Computed values

the indium gallium aluminum antimonide In$_3$Ga$_2$AlSb$_6$ (Pmm2) was studied in GGA-PBEsol, where its formation energy equals -0.1 eV per atom.